Relaxed structures from a DFT study of these cases:
- a Se vacancy with added O near the interface of amorphous Al2O3 on monolayer WSe2
- a Se vacancy near the interface of amorphous Al2O3 on monolayer WSe2

They can include metastable forms and reference structures, such as a clean host or a free molecule. Learned potentials proposed many of the starting structures, and made any amorphous part.

A periodic cell (Al64H8O101Se31W16, charge -2), relaxed in r2SCAN+rVV10:
220
Lattice="13.1978 0 0 0 11.4296 0 0 0 19.3007" pbc="T T T"
Se 10.819 0.629 1.405
Se 0.967 6.338 1.464
Se 0.916 0.642 1.604
Se 4.233 0.648 1.578
Se 7.537 0.62 1.6
Se 2.563 3.504 1.619
Se 5.875 3.487 1.612
Se 9.163 3.494 1.641
Se 4.22 6.32 1.613
Se 7.543 6.35 1.575
Se 2.516 9.205 1.637
Se 5.867 9.205 1.586
Se 9.186 9.204 1.579
Se 12.498 9.22 1.618
Se 12.416 3.596 1.736
Se 10.838 6.329 1.707
W 10.756 2.38 3.233
W 4.218 8.242 3.24
W 7.532 8.248 3.248
W 9.284 11.145 3.203
W 12.374 11.204 3.212
W 0.918 2.541 3.28
W 4.227 2.528 3.276
W 7.527 2.523 3.283
W 2.5 5.434 3.282
W 5.922 5.401 3.273
W 9.1 5.371 3.308
W 12.644 5.557 3.326
W 0.885 8.083 3.283
W 10.82 8.279 3.275
W 5.87 11.113 3.257
W 2.588 11.177 3.263
O 10.807 0.594 4.291
Se 0.854 0.645 4.904
Se 7.596 0.594 4.909
Se 2.565 3.494 4.939
Se 5.872 3.488 4.946
Se 12.409 3.483 4.899
Se 4.233 6.343 4.911
Se 10.816 6.353 4.946
Se 2.544 9.204 4.879
Se 5.851 9.195 4.89
Se 9.19 9.249 4.903
Se 12.459 9.291 4.912
Se 4.241 0.639 4.958
Se 9.198 3.415 4.952
Se 7.527 6.383 4.973
Se 0.998 6.351 5.127
H 1.342 7.402 7.049
H 1.71 10.987 6.977
H 9.496 6.215 7.314
H 7.425 8.681 7.622
O 12.297 0.658 7.669
O 6.927 9.495 7.807
O 9.667 10.391 7.774
O 1.457 10.574 7.814
O 1.346 2.347 7.924
O 9.402 5.488 7.937
O 1.263 7.665 7.998
Al 10.596 0.511 8.105
O 4.165 7.584 8.116
O 9.067 1.243 8.242
O 6.81 6.206 8.152
O 7.001 3.485 8.334
O 6.598 0.616 8.366
O 4.224 2.013 8.408
Al 12.917 2.246 8.432
O 11.558 3.26 8.394
O 11.995 6.037 8.409
O 12.078 9.032 8.358
Al 7.993 11.006 8.356
O 4.322 4.816 8.538
Al 5.281 9.008 8.467
Al 12.972 10.617 8.545
O 4.201 10.387 8.616
Al 5.307 3.38 8.688
Al 12.812 7.45 8.729
Al 10.843 4.788 8.843
Al 7.885 5.042 8.816
Al 5.301 6.381 8.884
Al 5.015 0.505 8.992
Al 2.67 7.397 9.034
Al 10.514 9.526 9.039
Al 2.55 2.087 9.073
Al 8.163 2.405 9.115
Al 2.41 10.354 9.351
O 9.231 3.776 9.558
O 11.308 11.104 9.656
O 5.883 8.101 9.817
O 2.263 5.924 9.893
O 9.7 8.294 9.885
O 2.649 0.551 10.017
O 0.671 10.166 10.014
O 8.291 10.57 10.105
O 13.102 1.803 10.224
Al 3.554 4.678 10.209
O 2.826 8.746 10.203
O 2.413 3.255 10.437
O 5.21 3.464 10.531
O 0.052 7.502 10.487
O 5.044 0.701 10.739
O 7.673 1.827 10.681
O 7.528 5.108 10.675
O 10.555 5.571 10.674
O 4.868 6 10.654
Al 11.901 0.781 11.138
Al 0.937 6.047 11.124
Al 8.44 9.036 11.104
Al 9.144 4.492 11.259
O 13.183 4.524 11.257
Al 10.611 7.325 11.284
Al 13.115 9.282 11.37
Al 8.486 0.354 11.455
Al 0.836 2.868 11.485
Al 5.67 7.709 11.484
Al 6.078 1.884 11.579
Al 5.967 4.809 11.6
Al 3.46 0.671 11.661
O 10.181 0.983 11.653
O 11.391 8.921 11.724
O 8.995 7.531 11.973
Al 2.923 8.746 11.99
O 6.811 8.99 12.018
O 10.371 3.535 12.166
Al 11.647 4.793 12.168
O 12.581 10.9 12.238
O 3.549 10.42 12.402
O 1.917 6.269 12.512
O 1.246 8.935 12.547
O 8.996 10.152 12.483
O 6.992 0.481 12.581
O 1.818 1.049 12.553
O 4.298 7.853 12.623
O 12.496 1.909 12.65
O 6.539 3.362 12.666
O 6.36 6.421 12.653
O 11.583 6.541 12.664
O 4.252 1.947 12.801
O 4.43 4.835 13.024
O 1.724 3.512 13.052
O 8.674 5.181 13.136
Al 10.747 10.054 13.079
Al 10.521 1.978 13.209
Al 8.021 6.813 13.156
Al 0.262 0.562 13.475
Al 7.282 9.729 13.592
O 8.668 2.263 13.749
Al 2.556 5.162 13.714
O 12.157 4.36 13.824
Al 4.909 6.54 13.801
Al 2.681 2.019 13.892
Al 5.152 3.284 13.92
Al 7.965 3.859 14.019
O 10.739 0.133 14.054
Al 3.88 10.438 14.136
Al 7.466 1.064 14.166
Al 11.721 7.127 14.298
O 7.812 8.103 14.345
Al 1.111 9.023 14.29
Al 0.412 3.598 14.362
O 10.882 8.746 14.389
O 5.51 10.021 14.623
O 0.43 10.605 14.702
O 3.475 6.262 14.828
O 2.813 9.161 14.848
O 7.865 10.914 14.793
O 3.281 0.52 14.87
O 0.899 1.924 14.854
O 6.088 1.87 14.942
O 3.607 3.261 14.946
O 6.47 4.377 14.877
O 0.127 7.705 14.942
O 10.91 2.386 14.96
O 1.35 4.938 15.044
Al 11.145 4.116 15.309
O 5.739 7.051 15.439
O 10.986 5.987 15.465
Al 10.592 0.728 15.736
O 9.238 4.213 15.785
Al 7.464 7.714 16.073
Al 10.491 9.017 16.139
O 12.711 3.671 16.237
O 8.852 1.269 16.334
Al 4.306 6.502 16.34
Al 5.699 10.209 16.406
O 12.21 0.614 16.517
O 9.328 7.774 16.529
Al 0.14 10.653 16.535
Al 8.171 10.971 16.545
Al 3.164 0.576 16.645
Al 6.519 4.757 16.582
Al 9.523 5.996 16.622
O 9.87 10.56 16.563
Al 6.018 1.823 16.715
Al 0.293 1.949 16.69
Al 3.532 3.523 16.705
Al 0.804 4.852 16.714
Al 2.96 9.027 16.675
O 7.654 6.055 16.826
Al 0.126 7.872 16.781
O 7.115 9.283 16.825
O 12.086 9.136 16.882
Al 8.882 2.879 16.972
O 4.74 4.857 16.989
O 1.275 9.242 16.993
O 4.01 10.445 16.966
O 6.53 0.211 17.087
O 1.467 0.542 17.067
O 4.27 1.933 17.159
O 7.081 3.172 17.267
O 1.898 3.559 17.281
O 0.415 6.342 17.437
O 3.68 7.674 17.369
O 10.239 2.835 18.055
O 10.214 5.387 18.086
H 11.788 2.321 18.334
H 10.391 3.779 18.321
O 12.784 2.169 18.405
H 10.427 5.951 18.84
H 13.107 2.805 19.07

A periodic cell (Al64H8O101Se31W16, charge -1, net moment 1 μB), relaxed in r2SCAN+rVV10:
220
Lattice="13.1978 0 0 0 11.4296 0 0 0 19.3007" pbc="T T T"
Se 10.706 0.77 1.397
Se 0.811 0.743 1.615
Se 4.112 0.766 1.58
Se 7.417 0.76 1.587
Se 2.449 3.618 1.603
Se 5.757 3.613 1.612
Se 9.062 3.638 1.634
Se 4.108 6.449 1.594
Se 0.797 6.472 1.613
Se 7.431 6.468 1.585
Se 2.438 9.33 1.599
Se 5.753 9.334 1.579
Se 9.054 9.347 1.575
Se 12.361 9.356 1.597
Se 12.313 3.675 1.682
Se 10.712 6.497 1.656
W 10.678 2.53 3.226
W 4.104 8.365 3.236
W 7.405 8.373 3.24
W 9.165 11.299 3.187
W 12.241 11.305 3.203
W 4.093 2.648 3.272
W 0.805 2.666 3.273
W 7.419 2.658 3.271
W 2.446 5.516 3.273
W 5.787 5.534 3.266
W 9.051 5.537 3.297
W 12.364 5.569 3.327
W 0.787 8.369 3.273
W 10.704 8.415 3.266
W 2.483 11.25 3.263
W 5.753 11.243 3.251
O 10.697 0.748 4.265
Se 0.746 0.748 4.889
Se 7.482 0.736 4.898
Se 4.123 0.759 4.949
Se 2.447 3.609 4.944
Se 5.76 3.613 4.93
Se 9.095 3.561 4.935
Se 12.301 3.558 4.928
Se 4.117 6.468 4.915
Se 7.415 6.5 4.947
Se 2.465 9.323 4.906
Se 5.743 9.327 4.889
Se 9.057 9.401 4.881
Se 12.324 9.428 4.913
Se 0.827 6.485 4.967
Se 10.692 6.522 4.963
H 1.371 7.481 7.029
H 1.712 11.065 7.03
H 9.513 6.237 7.379
O 12.305 0.628 7.675
H 7.438 8.588 7.693
O 6.948 9.421 7.808
O 9.687 10.34 7.782
O 1.465 10.56 7.816
O 1.367 2.292 7.922
O 9.421 5.464 7.942
O 1.291 7.634 7.989
Al 10.607 0.462 8.116
O 4.187 7.543 8.117
O 9.079 1.197 8.232
O 6.832 6.172 8.153
O 6.604 0.537 8.344
O 7.026 3.441 8.329
O 4.246 1.973 8.408
Al 12.937 2.21 8.445
O 11.597 3.245 8.385
O 12.006 6.02 8.375
O 12.103 8.999 8.354
Al 8.007 10.944 8.364
O 4.349 4.775 8.541
Al 5.296 8.97 8.479
O 4.208 10.344 8.611
Al 12.984 10.592 8.562
Al 5.332 3.337 8.696
Al 12.836 7.418 8.727
Al 10.871 4.765 8.842
Al 7.905 5.004 8.819
Al 5.324 6.343 8.894
Al 5.029 0.459 8.99
Al 2.693 7.359 9.039
Al 2.572 2.048 9.077
Al 8.199 2.372 9.112
Al 10.537 9.479 9.05
Al 2.425 10.317 9.357
O 9.262 3.74 9.55
O 11.329 11.062 9.662
O 5.897 8.06 9.828
O 2.281 5.883 9.885
O 9.718 8.243 9.885
O 2.669 0.513 10.021
O 0.692 10.123 10.019
O 8.316 10.523 10.11
O 13.123 1.76 10.228
Al 3.571 4.641 10.209
O 2.848 8.707 10.208
O 2.437 3.215 10.44
O 5.24 3.418 10.535
O 0.084 7.458 10.479
O 5.063 0.659 10.737
O 7.695 1.783 10.668
O 7.553 5.063 10.674
O 10.589 5.531 10.668
O 4.885 5.956 10.659
Al 11.921 0.744 11.147
Al 0.965 6.004 11.129
Al 8.471 8.992 11.116
O 0.016 4.48 11.262
Al 9.177 4.456 11.253
Al 10.641 7.281 11.286
Al 13.142 9.237 11.373
Al 8.51 0.313 11.455
Al 0.864 2.821 11.498
Al 5.699 7.675 11.499
Al 6.1 1.843 11.566
Al 5.987 4.772 11.599
Al 3.482 0.631 11.665
O 10.201 0.945 11.658
O 11.416 8.881 11.709
O 9.029 7.487 11.984
Al 2.951 8.701 11.997
O 6.844 8.949 12.029
O 10.395 3.493 12.165
Al 11.678 4.746 12.172
O 12.599 10.855 12.245
O 3.571 10.381 12.408
O 1.956 6.232 12.509
O 1.271 8.894 12.549
O 9.025 10.112 12.49
O 7.013 0.451 12.573
O 1.836 1.02 12.553
O 4.33 7.814 12.637
O 12.517 1.867 12.65
O 6.564 3.32 12.664
O 6.393 6.38 12.657
O 11.626 6.499 12.657
O 4.273 1.911 12.805
O 4.464 4.794 13.032
O 1.752 3.478 13.066
O 8.703 5.134 13.136
Al 10.783 10.02 13.072
Al 10.548 1.94 13.22
Al 8.055 6.769 13.167
Al 0.282 0.523 13.479
Al 7.32 9.68 13.608
Al 2.589 5.131 13.722
O 8.692 2.221 13.773
O 12.18 4.312 13.828
Al 4.951 6.497 13.814
Al 2.704 1.983 13.898
Al 5.166 3.243 13.926
Al 7.943 3.803 13.954
O 10.768 0.097 14.054
Al 3.911 10.401 14.141
Al 7.476 1.023 14.159
Al 11.768 7.09 14.291
Al 1.144 8.989 14.291
Al 0.443 3.572 14.374
O 7.847 8.058 14.358
O 10.931 8.71 14.378
O 5.54 9.98 14.631
O 0.459 10.568 14.709
O 3.519 6.221 14.842
O 7.892 10.886 14.799
O 3.303 0.483 14.874
O 6.107 1.834 14.943
O 0.914 1.888 14.859
O 6.506 4.341 14.877
O 0.173 7.665 14.948
O 2.842 9.125 14.853
O 10.943 2.344 14.975
O 3.628 3.227 14.958
O 1.37 4.925 15.049
Al 11.171 4.081 15.32
O 11.047 5.963 15.467
O 5.793 6.995 15.463
Al 10.61 0.678 15.737
O 9.322 4.193 15.856
Al 7.517 7.667 16.095
Al 10.527 8.973 16.124
O 12.754 3.633 16.245
O 8.909 1.226 16.385
Al 4.351 6.459 16.355
Al 5.731 10.17 16.413
O 12.222 0.556 16.532
O 9.371 7.732 16.523
Al 0.165 10.603 16.54
Al 3.187 0.544 16.648
Al 6.575 4.724 16.583
Al 9.598 5.959 16.648
O 9.897 10.508 16.55
Al 8.202 10.933 16.553
Al 6.048 1.79 16.718
Al 0.275 1.887 16.667
Al 3.579 3.503 16.72
Al 0.84 4.831 16.721
Al 2.992 8.989 16.675
Al 0.152 7.833 16.777
O 7.149 9.244 16.833
O 7.722 6.007 16.875
O 12.116 9.097 16.883
Al 8.928 2.845 16.995
O 4.799 4.821 17.002
O 1.306 9.197 17.008
O 4.036 10.41 16.972
O 6.56 0.175 17.091
O 1.485 0.515 17.072
O 4.298 1.899 17.166
O 7.121 3.131 17.268
O 1.971 3.615 17.334
O 3.697 7.628 17.374
O 0.341 6.293 17.468
O 10.245 2.864 18.136
O 10.408 5.455 18.116
H 10.417 3.819 18.348
H 11.278 5.836 18.277
O 12.799 2.157 18.399
H 11.805 2.355 18.35
H 13.187 2.815 18.997

A periodic cell (Al64H8O101Se31W16), relaxed in r2SCAN+rVV10:
220
Lattice="13.1978 0 0 0 11.4296 0 0 0 19.3007" pbc="T T T"
Se 10.499 0.714 1.407
Se 0.601 0.678 1.611
Se 3.895 0.695 1.609
Se 7.208 0.696 1.592
Se 5.55 3.549 1.613
Se 2.239 3.554 1.607
Se 8.856 3.567 1.626
Se 0.57 6.41 1.631
Se 3.894 6.39 1.596
Se 7.213 6.403 1.607
Se 10.494 6.435 1.649
Se 2.238 9.26 1.601
Se 5.545 9.268 1.589
Se 8.845 9.288 1.579
Se 12.147 9.292 1.592
Se 12.106 3.597 1.668
W 10.483 2.489 3.23
W 8.946 11.233 3.196
W 12.046 11.237 3.206
W 0.588 2.6 3.274
W 3.891 2.6 3.28
W 7.212 2.595 3.275
W 2.239 5.455 3.278
W 5.554 5.458 3.275
W 8.858 5.462 3.3
W 12.124 5.477 3.324
W 0.581 8.329 3.275
W 3.897 8.298 3.251
W 7.202 8.327 3.253
W 10.493 8.353 3.268
W 2.245 11.164 3.273
W 5.56 11.171 3.265
O 10.491 0.693 4.257
Se 0.533 0.688 4.899
Se 3.904 0.692 4.943
Se 7.278 0.681 4.912
Se 2.234 3.549 4.949
Se 5.556 3.547 4.943
Se 8.886 3.494 4.945
Se 12.096 3.489 4.943
Se 3.898 6.401 4.934
Se 7.203 6.428 4.942
Se 2.256 9.249 4.92
Se 5.54 9.261 4.913
Se 8.858 9.342 4.895
Se 12.11 9.362 4.921
Se 0.59 6.416 4.957
Se 10.485 6.46 4.964
H 1.472 8.121 7.111
H 1.738 11.225 7.125
H 9.558 6.298 7.442
O 12.335 0.651 7.677
H 7.473 8.564 7.729
O 6.99 9.408 7.789
O 9.73 10.338 7.766
O 1.502 10.584 7.809
O 1.415 2.245 7.9
O 9.47 5.485 7.945
O 1.358 7.707 7.979
Al 10.641 0.46 8.113
O 6.887 6.186 8.146
O 4.243 7.557 8.1
O 9.116 1.203 8.21
O 6.636 0.514 8.313
O 7.079 3.448 8.316
O 12.046 6.069 8.342
O 12.161 9.03 8.332
O 4.297 1.982 8.393
Al 12.985 2.226 8.446
O 11.677 3.298 8.368
Al 8.047 10.937 8.359
O 4.405 4.785 8.523
Al 5.34 8.984 8.48
O 4.241 10.352 8.599
Al 13.021 10.627 8.587
Al 5.385 3.345 8.695
Al 12.897 7.45 8.708
Al 10.934 4.802 8.839
Al 7.955 5.013 8.819
Al 5.378 6.356 8.89
Al 5.07 0.464 8.981
Al 2.753 7.382 9.027
Al 10.588 9.482 9.039
Al 2.624 2.055 9.069
Al 8.261 2.388 9.105
Al 2.468 10.327 9.368
O 9.321 3.75 9.541
O 11.372 11.069 9.657
O 2.309 5.899 9.837
O 5.943 8.068 9.825
O 9.773 8.246 9.873
O 2.719 0.526 10.016
O 0.741 10.134 10.025
O 8.372 10.527 10.1
O 13.17 1.768 10.218
Al 3.606 4.663 10.181
O 2.908 8.717 10.21
O 2.477 3.235 10.414
O 5.291 3.423 10.525
O 0.131 7.47 10.464
O 7.742 1.784 10.648
O 4.92 5.963 10.648
O 5.113 0.662 10.726
O 7.603 5.067 10.666
O 10.65 5.545 10.655
Al 1.015 6.017 11.11
Al 8.533 9.001 11.115
Al 11.97 0.76 11.151
Al 9.236 4.471 11.243
O 0.07 4.492 11.254
Al 10.703 7.292 11.279
Al 8.562 0.321 11.446
Al 13.193 9.244 11.375
Al 0.915 2.832 11.494
Al 5.758 7.699 11.501
Al 6.148 1.85 11.551
Al 6.027 4.785 11.588
Al 3.535 0.637 11.661
O 10.25 0.962 11.653
O 11.467 8.894 11.7
O 9.09 7.496 11.978
Al 3.005 8.699 12
O 6.906 8.965 12.026
O 10.45 3.506 12.158
Al 11.736 4.757 12.169
O 12.648 10.866 12.244
O 3.621 10.387 12.402
O 1.889 1.035 12.544
O 2.037 6.244 12.472
O 1.323 8.9 12.547
O 9.083 10.127 12.484
O 7.067 0.467 12.561
O 12.573 1.881 12.639
O 6.615 3.327 12.649
O 6.452 6.393 12.643
O 11.69 6.512 12.648
O 4.393 7.828 12.641
O 4.329 1.921 12.795
O 4.528 4.805 13.027
O 1.813 3.493 13.055
O 8.76 5.142 13.126
Al 10.842 10.038 13.067
Al 10.601 1.956 13.221
Al 8.115 6.78 13.162
Al 0.336 0.538 13.472
Al 7.383 9.691 13.608
Al 2.655 5.15 13.705
O 8.747 2.235 13.778
O 12.239 4.323 13.822
Al 5.019 6.508 13.812
Al 2.761 1.996 13.889
Al 5.218 3.251 13.919
Al 7.972 3.806 13.904
O 10.825 0.116 14.05
Al 7.525 1.036 14.146
Al 3.972 10.414 14.132
Al 11.833 7.107 14.281
Al 1.203 9.01 14.288
Al 0.506 3.593 14.364
O 7.912 8.07 14.354
O 10.998 8.728 14.37
O 5.603 9.995 14.624
O 0.517 10.588 14.707
O 0.968 1.905 14.849
O 3.584 6.234 14.837
O 2.902 9.14 14.847
O 7.952 10.907 14.796
O 3.36 0.496 14.864
O 6.162 1.849 14.935
O 6.572 4.353 14.866
O 0.238 7.682 14.943
O 11.008 2.359 14.976
O 3.684 3.239 14.953
O 1.43 4.951 15.03
Al 11.236 4.1 15.319
O 11.123 5.986 15.463
O 5.865 7 15.461
Al 10.668 0.692 15.735
O 9.425 4.217 15.905
Al 7.589 7.68 16.095
Al 10.592 8.987 16.115
O 12.828 3.652 16.242
O 8.986 1.244 16.411
Al 4.418 6.473 16.351
Al 5.795 10.188 16.405
O 12.276 0.567 16.54
O 9.44 7.748 16.525
O 9.958 10.519 16.543
Al 0.225 10.617 16.536
Al 8.266 10.953 16.548
Al 3.248 0.563 16.638
Al 0.319 1.896 16.644
Al 6.651 4.742 16.57
Al 6.113 1.809 16.71
Al 3.65 3.526 16.713
Al 0.914 4.861 16.706
Al 9.683 5.975 16.658
Al 3.056 9.003 16.666
Al 0.214 7.851 16.768
O 7.211 9.259 16.831
O 7.798 6.022 16.885
O 12.181 9.116 16.881
Al 9.003 2.865 17.015
O 4.876 4.838 16.997
O 1.371 9.214 17.008
O 4.098 10.428 16.967
O 6.623 0.194 17.087
O 1.544 0.542 17.068
O 4.361 1.917 17.164
O 7.187 3.148 17.265
O 2.057 3.681 17.349
O 3.763 7.643 17.371
O 0.396 6.312 17.468
O 10.541 5.506 18.122
O 10.295 2.903 18.195
H 11.446 5.839 18.184
O 12.875 2.203 18.396
H 11.882 2.416 18.36
H 10.483 3.864 18.366
H 0.105 2.892 18.922

A periodic cell (Al64H8O101Se31W16, charge -2), relaxed in r2SCAN+rVV10:
220
Lattice="13.1978 0 0 0 11.4296 0 0 0 19.3007" pbc="T T T"
Se 10.479 0.467 1.529
Se 3.898 0.438 1.714
Se 2.215 3.284 1.725
Se 5.573 3.27 1.748
Se 3.89 6.123 1.716
Se 7.221 6.139 1.73
Se 0.549 6.152 1.746
Se 2.225 9 1.718
Se 5.537 9.006 1.721
Se 0.52 0.402 1.791
Se 7.257 0.405 1.819
Se 8.897 3.276 1.85
Se 10.497 6.206 1.826
Se 8.835 9.098 1.805
Se 12.13 9.1 1.801
Se 12.031 3.308 1.879
W 0.582 2.347 3.415
W 3.884 2.337 3.396
W 2.221 5.193 3.389
W 5.557 5.19 3.395
W 3.883 8.037 3.371
W 7.148 8.04 3.4
W 0.608 8.053 3.412
W 10.488 8.104 3.444
W 2.269 10.898 3.387
W 5.508 10.889 3.411
W 9.073 11.058 3.449
W 11.904 11.058 3.434
W 10.473 2.08 3.48
W 7.2 2.337 3.453
W 8.857 5.247 3.455
W 12.128 5.259 3.478
Se 0.549 0.429 5.017
Se 3.884 6.133 5.04
Se 2.261 9.006 5.04
Se 3.882 0.449 5.082
Se 7.239 0.407 5.075
O 10.472 0.487 5.086
Se 12.108 3.249 5.098
Se 2.235 3.298 5.064
Se 5.526 3.294 5.079
Se 8.875 3.271 5.114
Se 0.611 6.157 5.109
Se 7.178 6.154 5.087
Se 10.491 6.216 5.122
Se 5.5 8.984 5.053
Se 8.817 9.058 5.052
Se 12.127 9.1 5.077
Al 10.464 0.479 6.947
H 1.411 8.344 7.108
H 1.632 11.397 7.162
O 12.126 0.704 7.639
H 9.493 6.546 7.586
H 7.477 8.674 7.646
O 9.703 10.368 7.594
O 6.976 9.49 7.813
O 1.43 10.725 7.831
O 9.134 1.249 7.86
O 1.314 2.188 7.892
O 9.428 5.682 8
O 4.196 7.586 8.047
O 1.298 7.873 7.953
O 6.819 6.208 8.145
O 7.094 3.488 8.215
O 6.65 0.594 8.344
O 4.263 2.003 8.343
O 11.763 3.531 8.312
O 11.998 6.263 8.27
O 12.113 9.2 8.275
Al 8.084 11.04 8.252
Al 12.849 2.252 8.396
O 4.354 4.771 8.444
Al 5.311 9.011 8.424
Al 5.391 3.355 8.613
O 4.23 10.393 8.565
Al 12.926 10.772 8.644
Al 12.824 7.646 8.666
Al 7.927 5.049 8.773
Al 10.947 4.969 8.781
Al 8.349 2.404 8.889
Al 5.302 6.373 8.856
Al 5.056 0.502 8.956
Al 2.579 2.081 9.012
Al 2.692 7.481 8.954
Al 10.557 9.768 9.02
Al 2.431 10.401 9.34
O 9.344 3.801 9.416
O 2.207 5.986 9.717
O 5.855 8.078 9.792
O 11.508 11.043 9.832
O 9.91 8.398 9.856
O 2.744 0.587 10.004
Al 3.474 4.75 10.039
O 0.76 10.199 10.03
O 8.545 10.606 9.994
O 13.122 1.842 10.187
O 2.896 8.774 10.165
O 2.438 3.302 10.333
O 5.426 3.369 10.425
O 0.041 7.558 10.442
O 7.882 1.823 10.487
O 7.617 5.084 10.619
O 10.662 5.613 10.615
O 4.824 5.9 10.57
O 5.152 0.698 10.704
Al 0.958 6.109 11.043
Al 11.972 0.791 11.125
Al 9.265 4.491 11.124
Al 8.642 9.082 11.053
O 0.042 4.574 11.225
Al 10.765 7.38 11.238
Al 8.662 0.401 11.356
Al 6.283 1.913 11.365
Al 0.858 2.91 11.44
Al 13.175 9.357 11.375
Al 5.997 4.8 11.485
Al 5.805 7.856 11.484
Al 3.567 0.702 11.638
O 10.29 1.045 11.686
O 11.506 8.935 11.822
O 9.104 7.544 11.885
Al 3.005 8.768 11.946
O 6.972 9.098 11.93
O 10.445 3.569 12.113
Al 11.714 4.827 12.154
O 12.666 10.947 12.289
O 7.166 0.567 12.448
O 2.048 6.275 12.368
O 9.138 10.191 12.448
O 3.65 10.439 12.358
O 1.905 1.047 12.541
O 6.46 6.482 12.528
O 1.334 8.957 12.522
O 12.617 1.979 12.636
O 6.637 3.351 12.565
O 11.672 6.562 12.646
O 4.405 7.893 12.57
O 4.287 1.985 12.765
O 1.799 3.539 12.989
O 4.564 4.839 12.956
O 8.77 5.212 13.111
Al 8.132 6.833 13.076
Al 10.89 10.112 13.098
Al 10.626 2.037 13.219
Al 0.362 0.612 13.471
Al 7.485 9.769 13.53
Al 2.643 5.187 13.625
Al 5.024 6.542 13.709
O 8.771 2.323 13.77
Al 5.213 3.266 13.827
Al 7.948 3.862 13.798
O 12.225 4.388 13.807
Al 2.756 2.042 13.852
O 10.852 0.191 14.07
Al 7.55 1.107 14.061
Al 3.993 10.475 14.087
Al 0.493 3.627 14.306
Al 11.834 7.189 14.27
O 7.946 8.135 14.268
Al 1.219 9.086 14.262
O 11 8.802 14.406
O 5.634 10.08 14.556
O 3.582 6.283 14.736
O 0.545 10.659 14.711
O 7.993 10.992 14.735
O 3.38 0.547 14.837
O 1.002 1.972 14.84
O 6.569 4.384 14.789
O 2.927 9.2 14.806
O 6.172 1.883 14.86
O 3.693 3.296 14.889
O 0.25 7.761 14.916
O 11.034 2.437 14.964
O 1.434 4.985 14.964
Al 11.259 4.177 15.332
O 5.868 7.059 15.335
O 11.151 6.07 15.473
Al 10.719 0.782 15.749
O 9.496 4.289 15.961
Al 7.6 7.746 16.007
Al 10.62 9.05 16.146
O 12.836 3.724 16.236
Al 4.431 6.532 16.242
Al 5.826 10.259 16.332
O 9.025 1.321 16.404
O 12.334 0.671 16.55
Al 6.654 4.792 16.486
O 9.44 7.819 16.514
O 9.988 10.592 16.541
Al 0.269 10.706 16.537
Al 8.302 11.038 16.497
Al 3.288 0.617 16.606
Al 6.144 1.871 16.637
Al 3.662 3.568 16.641
Al 9.679 6.042 16.642
Al 3.092 9.066 16.624
Al 0.411 2.01 16.68
Al 0.94 4.913 16.653
Al 0.261 7.918 16.75
O 7.231 9.322 16.746
O 7.776 6.092 16.768
O 4.872 4.897 16.909
O 12.218 9.176 16.896
O 4.14 10.485 16.924
O 6.654 0.26 17.024
Al 9.034 2.936 17.037
O 1.413 9.293 16.98
O 1.596 0.607 17.064
O 4.398 1.979 17.105
O 7.199 3.215 17.203
O 2.04 3.638 17.244
O 3.824 7.703 17.287
O 0.599 6.399 17.416
O 10.4 5.554 18.147
O 10.301 2.925 18.241
O 12.95 2.27 18.435
H 11.959 2.448 18.434
H 10.466 3.872 18.465
H 10.656 6.193 18.814
H 0.165 2.877 19.064
